Computed values

According to DFT-r2SCAN, Cu9Mg2Sc (R-3m) has a unscreened plasma energy of free electrons of 5.47 eV, a least unscreened plasma energy over polarisations of 4.59 eV, a lowest plasmon of 10.46 eV, a plasmonic quality −ε1/ε2 at 633 nm of 1.0, a sunlight absorbed by an opaque piece of 23 % and a daylight through a 10 nm film of 33 %.

According to DFT-r2SCAN, ZnAgScY (F-43m) has a calculated band gap of 0.00 eV.

According to DFT-r2SCAN, Cu3NiZr2Si4 (P-4m2) has a permittivity at 633 nm (ε1) of 2.7 and a permittivity at 633 nm (ε2) of 23.

At the DFT-r2SCAN level, Mo2PrSbO9 (C2/c) shows a distance to the next valence band of 0.00 eV.

At the r²SCAN+rVV10 level, C14H8Li2O4 (P21/c) shows an electrons per atom (filled shells, H 1s) of 0.7, a band centre from the valence band top (filled shells, H 1s) of -5.45 eV, an electrons per atom (filled shells, C 2p) of 2.7, a band centre from the valence band top (filled shells, C 2p) of -4.51 eV, an electrons per atom (filled shells, O 2p) of 4.8 and a band centre from the valence band top (filled shells, O 2p) of -3.01 eV.

According to DFT-r2SCAN, Ga9Mn2La3 (Immm) has a magnetic moment of 0.00 μB/atom.

According to DFT-r2SCAN, BiGa3Pt4La2 (P-4m2) has a reflectance (450 nm) of 42 %, a reflectance (550 nm) of 52 %, a reflectance (633 nm) of 61 % and a reflectance (650 nm) of 63 %.

According to r²SCAN+rVV10, GaMnTlSe3 (P21/m) has a magnetic moment of 0.00 μB/atom.